Simulation summary

* Ti₂V₃Mn (R3̄m): MACE-MPA-0 (machine-learned potential) elastic stiffness c44 64.07 GPa, ν_VRH 0.320, speed of sound (longitudinal, polycrystalline) 6.405 km s⁻¹, transverse acoustic velocity v_T in polycrystalline form 3.298 km s⁻¹, elastic-constant Debye temperature T_D 452.1 K
* Ba₂LaTaSe₆ (R3̄): MACE-MPA-0+D3(BJ) (machine-learned potential) elastic stiffness c44 11.34 GPa, ν_VRH 0.416, speed of sound (longitudinal, polycrystalline) 3.403 km s⁻¹, transverse acoustic velocity v_T in polycrystalline form 1.292 km s⁻¹, elastic-constant Debye temperature T_D 140.4 K
* Ga7P2As3Sb2 (R3m): GFN1-xTB (tight binding) elastic stiffness c44 23.68 GPa, ν_VRH 0.305, estimated Vickers hardness (empirical correlation) 3.989 GPa, speed of sound (longitudinal, polycrystalline) 4.410 km s⁻¹, transverse acoustic velocity v_T in polycrystalline form 2.334 km s⁻¹, elastic-constant Debye temperature T_D 266.0 K
* TiNbGa₆ (P4/mmm): SevenNet-0 (machine-learned potential) elastic stiffness c44 23.74 GPa, ν_VRH 0.373, speed of sound (longitudinal, polycrystalline) 4.586 km s⁻¹, transverse acoustic velocity v_T in polycrystalline form 2.064 km s⁻¹, elastic-constant Debye temperature T_D 274.9 K